BiSc₄TeSeS [P2/m] by DFT (LDA) => density of states within about 0.2 eV of the Fermi energy 0.516 states/eV per atom